r2SCAN predicts that a (101)-oriented Al4Nb2Sc surface [I4/mmm] (terminated by 2 Al, with Nb beneath) has a direction-averaged surface stress (tensile positive) of 1.2 N/m.
r2SCAN predicts that a (100)-oriented Al7Fe2MgLa surface [Pbam] (Al-terminated, with Mg beneath) has a direction-averaged surface stress (tensile positive) of 0.7 N/m.
r2SCAN predicts that the (102) surface of CdBeO2 [I-42d] (ending in O over Cd2Be2O2) has a direction-averaged surface stress (tensile positive) of -0.4 N/m.
r2SCAN predicts that the (001) surface of Ca3MgIn [Cmcm] (ending in Ca3MgIn over Ca3MgIn) has a direction-averaged surface stress (tensile positive) of 0.5 N/m.